Ca2LaScSe4 [P2/m] by r2SCAN+rVV10 => G 40.1 GPa, tensile modulus 100 GPa, Poisson's ratio 0.25, crystal density 4.84 g cm⁻³, bulk modulus −V(∂P/∂V) 65.8 GPa, universal anisotropy 1.2